DFT results

With DFT (LDA), we obtain for a Janus monolayer of NbOClBr (NbOI2-type) with Cl facing up and Br facing down (uniform polarization switching, lattice not relaxed along the path) (remark: not checked against measurements) a polarization reversal barrier of 0.71 meV per 8-atom cell.
Calculations on single-layer NbOI2 with the NbOI2 structure (with +1% strain applied biaxially, polarization flipped uniformly at constant lattice parameters) with DFT-PBEsol (remark: not checked against measurements) yield a polarization reversal barrier of 9.14 meV per 8-atom cell.